Simulation summary

r2SCAN+rVV10 predicts that ZnIrCl6 in No. 5 has an E_exf of 15.0 meV/Å², an exfoliation energy E_exf of 60 meV atom⁻¹, a single-layer electronic density of states at the Fermi energy of 0.80 per eV per atom and a monolayer work function of 7.05 eV.

r2SCAN+rVV10 predicts that Sn2Sb2Te5 in P-3m1 has an E_exf of 19.6 meV/Å², an exfoliation energy E_exf of 35 meV atom⁻¹ and an ionisation energy I of the free-standing layer of 4.91 eV.